{"compound": "pair of H atoms in an O vacancy of amorphous InGaZnO₄ (cooling rate 270 K/ps)", "method": "HISS", "remark": "a learned potential made the glass; not checked against measurements; a larger cell would probably lower r2SCAN's barrier at some sites", "standard deviation over sites of the lowest single-hop barrier (charge 0, from two H on metals to H2) [eV]": 0.27}
{"compound": "an O vacancy holding one H in amorphous In-Zn oxide (In:Zn = 1:5)", "method": "HSE06", "remark": "a learned potential made the glass; not checked against measurements; in r2SCAN it would probably ionise first at some sites", "standard deviation over sites of the lowest single-hop barrier (charge +1, from H on metal to a hydroxyl) [eV]": 0.24}